DFT results

Formula; Space group; System; Method; Electron affinity [eV]
In6Te2Se3S; Cm; two-dimensional (2D) nanosheet, 2-layer-thick film; PBE+D3(BJ); 4.42